According to r2SCAN meta-GGA, Mn2PdH2 [I4/mmm] has a max. atomic moment of 3.24 μ_B, a μ0M of 0.00 T, a spin polarization ratio at the Fermi energy (absolute value) of 0.0 % and a magnetic energy difference ΔE = E_other − EFM (lowest-energy other order) of -27 meV per magnetic atom.

According to r2SCAN meta-GGA, IrVO4 [I4_1md, No. 109] has a density of 8.27 g/cm3, an E_compound − E_competing phases of 32 meV atom⁻¹ and an atomization energy per atom of 5.63 eV/atom.

At the r2SCAN+rVV10 level, Os3As4Te2 [Pnnm, No. 58] shows a formation energy per atom of -0.20 eV/atom.

At the r2SCAN meta-GGA level, LuC8 [P6/mmm] shows a bulk modulus B of 201 GPa.

According to r2SCAN+U, KFeF5 [C2/c] has a max. atomic moment of 3.26 μ_B, a μ0M of 0.00 T and a magnetic energy difference ΔE = E_other − EFM (lowest-energy other order) of -53 meV per magnetic atom.

According to r2SCAN meta-GGA, TaCoP [P-62m, No. 189] has an average volume per atom of 12.6 Å³ per atom.

According to r2SCAN+rVV10, La2WMoN6 [R3] has a density of 8.25 g/cm3, an E_compound − E_competing phases of 3 meV atom⁻¹ and an atomization energy per atom of 6.39 eV/atom.

At the r2SCAN meta-GGA level, CoAlCrS4 [Imma, No. 74] shows a density of 3.60 g/cm3, an E_compound − E_competing phases of 0 meV atom⁻¹ and an atomization energy per atom of 4.37 eV/atom.

At the r2SCAN+rVV10 level, K2W3Mo3Te6 [P21/m] shows a magnetic moment per atom of 0.00 μ_B/atom.

According to r2SCAN meta-GGA, KTlAl2O4 [P21] has a density of 5.13 g/cm3, an E_compound − E_competing phases of -4 meV atom⁻¹ and an atomization energy per atom of 5.26 eV/atom.

According to r2SCANh, BeTiN2 [Pnma, No. 62] has a magnetic moment per atom of 0.00 μ_B/atom.

At the vdW-DF3-opt2 level, TlIrOCl4 [C2/m, No. 12] shows a density of 6.03 g/cm3, an E_compound − E_competing phases of 14 meV atom⁻¹ and an electronic density of states at the Fermi level N(EF) of 0.44 per eV per atom.

According to PBEsol+DMFT at 600 K with no U on the anions, MnHf(BO3)2 [R-3, No. 148] (double counting: following, kelvin: 600) has a magnetic-ion character at the poorer band edge in DMFT, set to 0 if gapless or if a wide band determines the gap of 0.0 %.

According to r2SCAN+rVV10, MnCrSe2Br [Pnma, No. 62] has a calculated band gap of 0.67 eV.

According to DFT (PBE), Sr3Fe2O5Br2 [I4/mmm, No. 139] has a magnetic moment per atom of 0.00 μ_B/atom.

At the HSE06 hybrid DFT level, Tl3Al2F9 [P-3m1, No. 164] shows a calculated band gap of 4.79 eV.